We ran rev-vdW-DF2 on HgSnS2 (space group P-6m2) and found that its density is 5.213 g/cm³, its mean distance to the nearest neighbour is 2.573 Å, its lattice constant a is 4.126 Å, its lattice constant c is 16.57 Å and its mean distance from the Hg site to its 3 nearest neighbours is 2.446 Å.